DFT results

Within r2SCAN on HSE06 geometries, interstitial Cr in diamond cubic Si [Fd-3m] (charge +1, spin 5/2, about Td symmetry, nucleus: Si with 4 Si at 2.35 to 2.42 Å and 1 Cr at 2.75 Å, 2.75 Å from the atom with the most spin, mean of 6 alike) (remark: the isotropic part lacks core polarization) is found to have an isotropic ²⁹Si hyperfine coupling a of 1.61 MHz and an axial ²⁹Si hyperfine coupling b (A∥ = a + 2b) of -1.65 MHz.